Simulation summary

the (10-10) MgCu2 surface in P6_3/mmc was studied in PET-MAD, where its adsorption energy of whole H2O by a learned potential, which relaxed the structures equals -0.87 eV.